r2SCAN+rVV10 predicts that an isolated O atom on free-standing pristine single-layer 1H-MoS₂ (where the atom lands) has a distance from the midplane of the sheet of 2.93 Å, a q_Bader(O) of -1.16 e, a magnetic moment in the PAW sphere of O of 0.00 μB, a minimum interatomic distance d_min between guest oxygen and the sheet's sulfur of 1.47 Å, a maximum atomic displacement Δr_max within the membrane of 0.11 Å and a net spin magnetic moment μs of 0.00 μ_B.
r2SCAN+rVV10 gives one In atom on free-standing monolayer 1T-SnS2 with two S vacancies, one in each face and as close as they can be (at the transition state for passing through) a distance from the sheet's mid-plane of 0.33 Å, a q_Bader(In) of 0.48 e, a Hirshfeld magnetic moment of In of 0.01 μ_B, a total spin moment M_tot of 1 μ_B, a shortest In–Sn interatomic distance of 2.64 Å and an E_def(sheet) of 2.85 eV.
r2SCAN+rVV10 gives one Ne atom on free-standing monolayer h-BN with a divacancy (physisorbed) a distance from the midplane of the sheet of 3.03 Å, an off-center distance from the middle of the defect, parallel to the surface of 3.59 Å, a q_Bader(Ne) of -0.01 e, a minimum interatomic distance d_min between guest neon and the sheet's boron of 3.04 Å, a minimum interatomic distance d_min between guest neon and the sheet's nitrogen of 3.28 Å and a maximum atomic displacement Δr_max within the membrane of 0.02 Å.
r2SCAN+rVV10 predicts that an Au atom adsorbed on divacancy-defective free-standing graphene (as adsorbed) (remark: this method missed its lab check) has a distance from the sheet's mid-plane of 0.09 Å.
r2SCAN+rVV10 gives Pd/1H-WSe₂ free-standing monolayer with one Se2 double vacancy, both Se atoms of a column removed (one Pd atom) (at the highest point of the minimum-energy path through the sheet) a distance from the sheet's mid-plane of 1.21 Å, a q_Bader(Pd) of -0.46 e, a Hirshfeld magnetic moment of Pd of 0.00 μ_B, a total spin moment M_tot of 0 μ_B, a shortest Pd–W interatomic distance of 2.48 Å and an E_def(sheet) of 3.86 eV.
r2SCAN+rVV10 predicts that isolated Al atom on a suspended pristine 1T-TiS₂ monolayer (at the minimum-energy position) has a distance from the sheet's mid-plane of 1.17 Å, a q_Bader(Al) of 2.35 e, a Hirshfeld magnetic moment of Al of 0.01 μ_B, a total spin moment M_tot of 2.96 μ_B, a shortest Al–S interatomic distance of 2.15 Å and a shortest Al–Ti interatomic distance of 2.77 Å.
r2SCAN+rVV10 predicts that one Cr atom on free-standing monolayer 1H-WS2 with two neighbouring empty S columns (at the transition state for passing through) (remark: a lower path may be missing) has a distance from the sheet's mid-plane of 0.57 Å, a q_Bader(Cr) of 0.41 e, a Hirshfeld magnetic moment of Cr of 0.17 μ_B, a total spin moment M_tot of 0 μ_B, a shortest Cr–W interatomic distance of 2.19 Å and a shortest Cr–S interatomic distance of 2.45 Å.
r2SCAN+rVV10 gives single Au adatom on a free-standing pristine hexagonal SiO₂ bilayer (as adsorbed) (remark: this method missed its lab check) a distance from the sheet's mid-plane of 4.00 Å.
r2SCAN+rVV10 predicts that isolated Mg atom on substrate-free 1T-SnS₂ single layer with a cross-layer S vacancy pair on nearest-neighbour top and bottom sites (as adsorbed) (remark: this method missed its lab check) has a distance from the sheet's mid-plane of 2.22 Å.
rev-vdW-DF2 predicts that Ca/1H-NbS₂ free-standing monolayer with one S2 double vacancy, both S atoms of a column removed (one Ca atom) (as adsorbed) (remark: the same calculation in r2SCAN+rVV10 missed its lab check) has a distance from the sheet's mid-plane of 2.71 Å.
r2SCAN+rVV10 gives single-atom Hf on a suspended graphene sheet with a 4O-substituted divacancy rim (at the highest point of the minimum-energy path through the sheet) a distance from the sheet's mid-plane of 1.21 Å, a q_Bader(Hf) of 2.24 e, a Hirshfeld magnetic moment of Hf of 0.00 μ_B, a total spin moment M_tot of 0 μ_B, a shortest Hf–O interatomic distance of 1.89 Å and a shortest Hf–C interatomic distance of 2.12 Å.
r2SCAN+rVV10 gives a single Cu adatom on free-standing pristine graphene under 4% biaxial tensile strain (as adsorbed) (remark: this method missed its lab check) a distance from the sheet's mid-plane of 2.01 Å.
r2SCAN+rVV10 gives one Ir atom on defect-free freestanding single-layer GaSe (at the highest point of the minimum-energy path through the sheet) a distance from the sheet's mid-plane of 3.87 Å, a q_Bader(Ir) of -0.05 e, a Hirshfeld magnetic moment of Ir of 0.85 μ_B, a total spin moment M_tot of 1 μ_B, a shortest Ir–Se interatomic distance of 2.42 Å and an E_def(sheet) of 0.39 eV.
r2SCAN+rVV10 predicts that an isolated Rh atom on suspended defect-free single-layer 2H-MoS₂, strained 4% biaxially in tension (at the highest point of the minimum-energy path through the sheet) has a distance from the sheet's mid-plane of 0.94 Å, a q_Bader(Rh) of 0.16 e, a Hirshfeld magnetic moment of Rh of 0.06 μ_B, a total spin moment M_tot of 1 μ_B, a shortest Rh–S interatomic distance of 2.27 Å and a shortest Rh–Mo interatomic distance of 2.52 Å.
r2SCAN+rVV10 gives single Ni atom on freestanding 1H-phase WS₂ monolayer with both S atoms removed from each of two neighbouring columns (as adsorbed) (remark: this method missed its lab check) a distance from the sheet's mid-plane of 1.76 Å.
r2SCAN+rVV10 predicts that one Li atom on free-standing monolayer 1T-SnS2 with two S vacancies, one in each face and as close as they can be (where it lands) (remark: this method missed its lab check) has a distance from the sheet's mid-plane of 2.87 Å.
r2SCAN+rVV10 gives lone Au adatom on a suspended h-BN sheet, one layer thick, with a tetravacancy of one N and its three neighbours, its 6 edge atoms replaced by O (at the highest point of the minimum-energy path through the sheet) a distance from the sheet's mid-plane of 0.02 Å, a q_Bader(Au) of 0.01 e, a Hirshfeld magnetic moment of Au of 0.65 μ_B, a total spin moment M_tot of 1 μ_B, a shortest Au–O interatomic distance of 2.61 Å and a shortest Au–B interatomic distance of 2.96 Å.
r2SCAN+rVV10 gives single-atom Ca on a suspended graphene sheet with a 4O-substituted divacancy rim (as adsorbed) (remark: this method missed its lab check) a distance from the sheet's mid-plane of 0.85 Å.
r2SCAN+rVV10 predicts that one Pt atom on free-standing monolayer h-BN with a six-atom hole (one ring) whose 6 rim atoms each carry one H (at the transition state for passing through) (remark: the highest hop lies on one face, not in the crossing) has a distance from the sheet's mid-plane of 1.68 Å, a q_Bader(Pt) of -0.07 e, a Hirshfeld magnetic moment of Pt of 0.03 μ_B, a total spin moment M_tot of 0 μ_B, a shortest Pt–N interatomic distance of 2.23 Å and a shortest Pt–B interatomic distance of 2.31 Å.
r2SCAN+rVV10 gives isolated Sr atom on substrate-free 1T-SnS₂ single layer with a cross-layer S vacancy pair on nearest-neighbour top and bottom sites (at the minimum-energy position) a distance from the sheet's mid-plane of 0.58 Å, a q_Bader(Sr) of 1.51 e, a Hirshfeld magnetic moment of Sr of 0.00 μ_B, a total spin moment M_tot of 0 μ_B, a shortest Sr–S interatomic distance of 2.81 Å and a shortest Sr–Sn interatomic distance of 3.35 Å.
r2SCAN+rVV10 predicts that one Ru atom on defect-free freestanding single-layer 1H-MoSe₂ (as adsorbed) (remark: this method missed its lab check) has a distance from the sheet's mid-plane of 2.77 Å.
r2SCAN+rVV10 predicts that one Zn atom on free-standing monolayer 1H-WS2 with two neighbouring empty S columns (at the transition state for passing through) has a distance from the sheet's mid-plane of 0.00 Å, a q_Bader(Zn) of 0.21 e, a Hirshfeld magnetic moment of Zn of 0.00 μ_B, a total spin moment M_tot of 0 μ_B, a shortest Zn–W interatomic distance of 2.33 Å and an E_def(sheet) of 1.96 eV.
rev-vdW-DF2 gives one Cs atom on free-standing pristine monolayer 1H-NbS2 (where it lands) (remark: the same calculation in r2SCAN+rVV10 missed its lab check) a distance from the sheet's mid-plane of 4.27 Å.
r2SCAN+rVV10 predicts that one In adatom on unsupported graphene with a four-atom hole (a C and its three first neighbours) whose 6 dangling bonds are each passivated by one H (as adsorbed) (remark: this method missed its lab check) has a distance from the sheet's mid-plane of 2.03 Å.
r2SCAN+rVV10 gives one V atom on defect-free freestanding single-layer GaSe (at the minimum-energy position) a distance from the sheet's mid-plane of 0.00 Å, a q_Bader(V) of 0.68 e, a Hirshfeld magnetic moment of V of 2.98 μ_B, a total spin moment M_tot of 5 μ_B, a shortest V–Se interatomic distance of 2.52 Å and a shortest V–Ga interatomic distance of 2.60 Å.
r2SCAN+rVV10 gives Cu single atom on defective free-standing 1H-WS₂ monolayer with one missing W atom (as adsorbed) (remark: this method missed its lab check) a distance from the sheet's mid-plane of 0.49 Å.
r2SCAN+rVV10 gives Ni single atom on defective free-standing 1H-MoTe₂ monolayer with one missing Mo atom (at the highest point of the minimum-energy path through the sheet) a distance from the sheet's mid-plane of 0.12 Å, a q_Bader(Ni) of 0.08 e, a Hirshfeld magnetic moment of Ni of 0.15 μ_B, a total spin moment M_tot of 2 μ_B, a shortest Ni–Te interatomic distance of 2.50 Å and an E_def(sheet) of 0.15 eV.
r2SCAN+rVV10 gives individual Mn atom on a free-standing graphene membrane with one C vacancy, its 3 undercoordinated neighbours replaced by N (as adsorbed) (remark: this method missed its lab check) a distance from the sheet's mid-plane of 1.51 Å.
r2SCAN+rVV10 gives one Ag atom on defect-free freestanding single-layer GaSe (at the highest point of the minimum-energy path through the sheet) a distance from the sheet's mid-plane of 1.54 Å, a q_Bader(Ag) of 0.01 e, a Hirshfeld magnetic moment of Ag of 0.13 μ_B, a total spin moment M_tot of 1 μ_B, a shortest Ag–Ga interatomic distance of 2.48 Å and a shortest Ag–Se interatomic distance of 2.54 Å.
r2SCAN+rVV10 predicts that one Rh atom on defect-free freestanding single-layer InSe (at the highest point of the minimum-energy path through the sheet) has a distance from the sheet's mid-plane of 1.83 Å, a q_Bader(Rh) of -0.20 e, a Hirshfeld magnetic moment of Rh of 0.60 μ_B, a total spin moment M_tot of 1 μ_B, a shortest Rh–In interatomic distance of 2.47 Å and a shortest Rh–Se interatomic distance of 2.51 Å.
r2SCAN+rVV10 gives one Mg atom on defect-free freestanding single-layer GaSe (at the highest point of the minimum-energy path through the sheet) a distance from the sheet's mid-plane of 0.08 Å, a q_Bader(Mg) of 1.44 e, a Hirshfeld magnetic moment of Mg of 0.00 μ_B, a total spin moment M_tot of 0 μ_B, a shortest Mg–Ga interatomic distance of 2.51 Å and a shortest Mg–Se interatomic distance of 2.66 Å.
r2SCAN+rVV10 gives one Zr atom on defect-free freestanding single-layer 1H-MoS₂ (at the highest point of the minimum-energy path through the sheet) a distance from the sheet's mid-plane of 0.71 Å, a q_Bader(Zr) of 1.73 e, a Hirshfeld magnetic moment of Zr of 0.00 μ_B, a total spin moment M_tot of 0 μ_B, a shortest Zr–S interatomic distance of 2.34 Å and a shortest Zr–Mo interatomic distance of 2.54 Å.